DFT results

Compound; Symmetry; System; Functional; Remark; Result
Nb2Zn3Ga; R-3m; neutral Zn vacancy, 24-atom cell; HSE06; -; density of states within about 0.4 eV of the Fermi level 0.389 states/eV per atom
Ti3VCo4; P4/mmm; (110) surface, 10.4 Å film; r²SCAN; doubtful; work function 4.22 eV
ZrNb3Fe4P4; Pm; -; mBEEF; -; volume 12.6 Å³ per atom
Sc4GeS3; -; (100) film, about 8 Å thick, with Y for the outermost Sc; HSE06; -; calculated band gap 0.00 eV
IrNi3Se8; P-3m1; freestanding sheet, 2L; rVV10; -; work function 5.39 eV
Rb4MnBr6; R-3c; neutral Rb vacancy (6-fold site), 44-atom cell; r²SCAN; -; "calculated widest gap near the Fermi level 3.154 eV; calculated gap between filled and empty levels 0.000 eV"
Mo3RuFe8; P3m1; neutral Fe vacancy (site 2 of 4), 36-atom cell; PBEsol; -; "density of states within about 0.4 eV of the Fermi level 1.195 states/eV per atom; spin polarisation near the Fermi level 8.52 %; net spin moment of the cell 21.86 μB; largest spin moment on one atom 1.650 μB"
CsCl-type RhIn; Pm-3m; Sn substituting for In, 1 in 16; r²SCAN; -; substitution energy 0.37 eV
Cs2NbCl4I2; I4/mmm; v_I⁰ defect, 36 atoms per supercell, pure elements as reference; r²SCAN; -; formation energy 2.24 eV
defect chalcopyrite zinc gallium selenide; I-4; Cu_Zn defect, 1/5 substitution; r2SCAN+D4+SOC; doubtful: it includes the strain energy of another functional's geometry; substitution energy 1.79 eV
Hf2SnS2Se4; P3m1; P_Se defect (site 2 of 4), 1/16 substitution; DSH; -; "calculated widest gap near the Fermi level 0.751 eV; calculated gap between filled and empty levels 0.000 eV"
Cu2GeS2Te; Imm2; N_S defect, 1/10 substitution; r²SCAN; -; "lattice constant a 3.874 Å; lattice constant b 11.37 Å; lattice constant c 5.515 Å; mean distance from the doped site to its 4 nearest neighbours 1.918 Å; change in volume per atom -2.998 %"
PdAuAgCu; P4mm; (110) slab, film thickness 8.1 Å; PBEsol; -; surface energy 1.47 J/m²
NaLa2RuO6; P21/c; Mg substituting for Na, 1 in 4; optB88-vdW; not the ground state; "calculated widest gap near the Fermi level 0.202 eV; calculated gap between filled and empty levels 0.000 eV"
Y8CuSe7; I4/mmm; S substituting for Se (site 2 of 2), 1 in 14; r²SCAN; -; density of states within about 0.4 eV of the Fermi level 0.427 states/eV per atom
Au2Cu3Al2; C2/m; -; PET-OMAD-S (machine-learned potential); -; "shear modulus (Hill average) 42.46 GPa; Young's modulus (Hill average) 115.4 GPa; Poisson's ratio (Hill average) 0.359; longitudinal speed of sound in a polycrystal 4.207 km/s; transverse speed of sound in a polycrystal 1.973 km/s; elastic Debye temperature 275.1 K"
LaYIrGa; -; (010) slab, thickness t ≈ 10 Å (ordered-cell indices), Sn substitution at the outermost Ga sites; vdW-DF-C09; -; density of states within about 0.2 eV of the Fermi level 0.797 states/eV per atom
WSTe; P63mc; freestanding sheet, 2L; HSE06@PBE; -; calculated band gap 0.58 eV
potassium dichloroiodate(I); C2/c; (001) slab, film thickness 13.0 Å; sX-LDA; -; ionization potential 7.01 eV
V6CuP; P3; -; r2SCAN+rVV10; -; density of states within about 0.4 eV of the Fermi level 1.053 states/eV per atom
BaCaZnBi2; Cmc21; (100) surface, 4.8 Å film; HSE06; -; calculated band gap 1.24 eV
CaTi2O4; Cmcm; Cd_Ti defect, 1/12 substitution; HSE06; doubtful: the cell isn't fully relaxed; density of states within about 0.4 eV of the Fermi level 0.047 states/eV per atom
Ru5Ir4; I4/mmm; (100) slab, film thickness 12.1 Å; LDA; doubtful: it includes the strain energy of another functional's geometry; surface energy 3.90 J/m²
NaMg2AlS4; I-42m; -; PBEsol; -; bulk modulus 45 GPa
Li35CoO36; R-3m; -; WC; -; largest spin moment on one atom 1.870 μB
ordered LaIr2As0.5P1.5; P-4m2; Pb_As defect, 1/4 substitution; r2SCAN+SOC; doubtful: it includes the strain energy of another functional's geometry; substitution energy 2.97 eV
chromium metal; Im-3m; (311) slab, film thickness 6.4 Å; r²SCAN; -; density of states within about 0.2 eV of the Fermi level 1.012 states/eV per atom
Pd2Ag2Al; I4/mmm; -; EAM (force field); doubtful: it relaxed to a cell whose proportions differ from the given one's by over 8%; lowest optical phonon at the zone centre (negative if imaginary) 63.83 cm⁻¹
IrNi3; P4/mmm; (110) slab, film thickness 9.2 Å; r2SCAN+rVV10; -; net magnetic moment 0.84 μB per atom
Ba2CuSn3; Fmmm; -; r²SCAN; -; density of states within about 0.4 eV of the Fermi level 0.341 states/eV per atom
zinc(II) oxide; -; H_O defect, 1/24 substitution; PBEsol; -; substitution energy 4.09 eV
Pt2Cu13; P-1; -; PBEsol; -; "density of states within about 0.4 eV of the Fermi level 0.334 states/eV per atom; shear modulus (Hill average) 57.23 GPa; Young's modulus (Hill average) 155.5 GPa; Poisson's ratio (Hill average) 0.358; longitudinal speed of sound in a polycrystal 4.788 km/s; transverse speed of sound in a polycrystal 2.249 km/s"